formula & space group & method & result & measured \\
\hline
CuFeS2 & I-42d & r2SCAN+rVV10 & calculated density 4.29 g/cm^3; cohesive energy 4.33 eV atom⁻¹ & density 4190 kg/m³ (chalcopyrite) \\
BrCl & Cmcm & r2SCAN+D4 & calculated density 3.27 g/cm^3; formation energy ΔE$_{cp}$ relative to the most competing phases -10 meV per atom & - \\
monoclinic SnGeF$_4$ & No. 5 & optB86b-vdW & calculated density 4.46 g/cm^3; formation energy ΔE$_{cp}$ relative to the most competing phases 13 meV per atom & - \\
rhombohedral Na$_3$HS & No. 167 & r2SCAN meta-GGA & calculated density 1.95 g/cm^3; formation energy ΔE$_{cp}$ relative to the most competing phases 51 meV per atom; cohesive energy 2.53 eV atom⁻¹ & - \\
monoclinic Ta$_2$Hg$_2$O$_7$ & No. 15 & r2SCAN meta-GGA & calculated density 10.12 g/cm^3; formation energy ΔE$_{cp}$ relative to the most competing phases 27 meV per atom; cohesive energy 5.46 eV atom⁻¹ & - \\
orthorhombic NiY$_3$C$_4$ & No. 71 & r2SCAN meta-GGA & calculated density 5.66 g/cm^3; formation energy ΔE$_{cp}$ relative to the most competing phases 139 meV per atom; cohesive energy 6.26 eV atom⁻¹; electronic DOS g(E$_F$) 0.40 per eV per atom & - \\
monoclinic Tc$_5$ZnGa$_3$Si$_6$ & No. 9 & r2SCAN meta-GGA & calculated density 7.77 g/cm^3; formation energy ΔE$_{cp}$ relative to the most competing phases 62 meV per atom; cohesive energy 5.05 eV atom⁻¹ & - \\
monoclinic Mg$_4$V$_3$O$_{14}$As & No. 8 & r2SCAN meta-GGA & calculated density 3.45 g/cm^3; formation energy ΔE$_{cp}$ relative to the most competing phases 7 meV per atom; cohesive energy 5.48 eV atom⁻¹ & - \\
hexagonal Al$_2$Th & No. 194 & r2SCAN meta-GGA & calculated density 7.35 g/cm^3; formation energy ΔE$_{cp}$ relative to the most competing phases 44 meV per atom; cohesive energy 4.83 eV atom⁻¹; electronic DOS g(E$_F$) 0.56 per eV per atom & Al2Th (P6/mmm): density 6.822 g/cm³ (X-ray density) \\
monoclinic InTlCl$_2$ & No. 11 & r2SCAN+rVV10 & calculated density 5.60 g/cm^3; cohesive energy 3.01 eV atom⁻¹ & - \\
MgIr3 & Imm2 & r2SCAN meta-GGA & calculated density 17.34 g/cm^3; formation energy ΔE$_{cp}$ relative to the most competing phases -42 meV per atom; cohesive energy 6.05 eV atom⁻¹; electronic DOS g(E$_F$) 0.43 per eV per atom & - \\
tetragonal tin monophosphide & No. 107 & r2SCAN meta-GGA & calculated density 5.55 g/cm^3; formation energy ΔE$_{cp}$ relative to the most competing phases 17 meV per atom; cohesive energy 3.33 eV atom⁻¹; electronic DOS g(E$_F$) 0.24 per eV per atom & density 5.68 g/cm³ (GeP type, tetragonal, high-pressure phase quenched to ambient, powder X-ray diffraction) \\
SrHgCd & P63/mmc & r2SCAN meta-GGA & calculated density 7.67 g/cm^3; cohesive energy 1.58 eV atom⁻¹; electronic DOS g(E$_F$) 0.605 per eV per atom & - \\
NaNbSi2O7·3H2O & P1 & r2SCAN meta-GGA & calculated density 2.88 g/cm^3; formation energy ΔE$_{cp}$ relative to the most competing phases 30 meV per atom; cohesive energy 4.99 eV atom⁻¹ & - \\
tetragonal GaMoIr$_2$ & No. 139 & r2SCAN meta-GGA & calculated density 15.68 g/cm^3; cohesive energy 5.94 eV atom⁻¹; electronic DOS g(E$_F$) 0.64 per eV per atom & - \\
rhombohedral TlSrI3 & R-3 & r2SCAN+rVV10 & calculated density 4.78 g/cm^3; formation energy ΔE$_{cp}$ relative to the most competing phases 49 meV per atom; cohesive energy 3.15 eV atom⁻¹ & - \\
CsBiOBr2 & P4/mmm & rev-vdW-DF2 & calculated density 5.46 g/cm^3; formation energy ΔE$_{cp}$ relative to the most competing phases 272 meV per atom; electronic DOS g(E$_F$) 0.07 per eV per atom & - \\
trigonal NaRbSO$_3$ & No. 164 & r2SCAN+rVV10 & calculated density 3.41 g/cm^3; formation energy ΔE$_{cp}$ relative to the most competing phases 93 meV per atom; cohesive energy 4.14 eV atom⁻¹ & - \\
orthorhombic SnGeS$_2$ & No. 31 & optB86b-vdW & calculated density 4.71 g/cm^3; formation energy ΔE$_{cp}$ relative to the most competing phases 8 meV per atom & - \\
I-copper tungsten selenide & - & r2SCAN meta-GGA & calculated density 5.99 g/cm^3; formation energy ΔE$_{cp}$ relative to the most competing phases -33 meV per atom; cohesive energy 4.10 eV atom⁻¹ & - \\
alpha-GeSe & Pnma & optB86b-vdW & calculated density 5.32 g/cm^3; electronic DOS g(E$_F$) 0.004 per eV per atom & density 5.6 g/cm³ \\
NaLiO & P213 & vdW-DF3-opt2 & calculated density 2.22 g/cm^3; formation energy ΔE$_{cp}$ relative to the most competing phases 35 meV per atom & - \\
orthorhombic Cu$_3$AsS$_4$ & - & r2SCAN meta-GGA & calculated density 4.52 g/cm^3; formation energy ΔE$_{cp}$ relative to the most competing phases 24 meV per atom; cohesive energy 3.58 eV atom⁻¹ & density 4.45 g/cm³ (enargite) \\
hexagonal CdB$_{21}$N$_{21}$ & No. 174 & r2SCAN+D4 & calculated density 2.10 g/cm^3; formation energy ΔE$_{cp}$ relative to the most competing phases 36 meV per atom & - \\